DFT results

With DFT (r2SCAN), we obtain for rock-salt CsF a hole mass (harmonic mean over directions) of 1.965 m_e. Calculations on PbSb2O6 (Pmma) with DFT (r2SCAN) yield a hole mass (harmonic mean over directions) of 1.221 m_e. Experimentally, unstrained CdSe (P63mc) has a hole mass of 0.6 m_e (density-of-states). Calculations on zinc-blende CdSe (+2.25% strain applied along the [111] axis) with OFR2 yield a hole mass (harmonic mean over directions) of 0.193 m_e, an energy relative to the unstrained cell of 1.959 meV/atom and a uniaxial stress, positive in tension of 1.300 GPa. With MS2, we obtain for a free-standing 2D crystal of SnS2 a hole mass (harmonic mean over directions) of 0.480 m_e. Calculations on Cu2ZnCdGa2S6 (P1) (-1.2% biaxial strain in the (001) plane) with DFT (LDA) yield a hole mass (harmonic mean over directions) of 0.386 m_e. Calculations on Ne (Im-3m) with rVV10 (remark: doubtful: two programs disagree under rVV10) yield a hole mass (harmonic mean over directions) of 5.092 m_e. With rev-vdW-DF2, we obtain for La2CF2 (R-3m) (remark: doubtful: two programs disagree under rev-vdW-DF2) a hole mass (harmonic mean over directions) of 1.795 m_e. With OFR2, we obtain for ordered ZrRhSb0.25As0.75 (P-43m) (-0.75% strain applied along the [001] axis) a hole mass (harmonic mean over directions) of 0.386 m_e. Calculations on C16H6Cl2N4 (P2_1/c) (P = 2 GPa) with mBEEF yield a hole mass (harmonic mean over directions) of 2.440 m_e. With mBJ, we obtain for LuInCu2Te4 (P2/m) a hole mass (harmonic mean over directions) of 0.378 m_e. With HISS, we obtain for C6H8S4 (P1) (P = 4 GPa) (remark: doubtful) a hole mass (harmonic mean over directions) of 1.995 m_e. With MS0, we obtain for Fe2P2N3Br3 (P1) (remark: doubtful) a hole mass (harmonic mean over directions) of 3.062 m_e.